Computed values

When interstitial Ta in diamond cubic Si (Fd-3m) (net spin 2 μB at charge +1 and 1 μB at charge 0) is calculated with r2SCAN meta-GGA (remark: the spin is unsure; such barriers missed their lab check, and real ones can be far lower), the Marcus capture barrier (electron capture at charge +1) is 0.45 eV and the Marcus capture barrier (hole capture at charge 0) is 0.29 eV.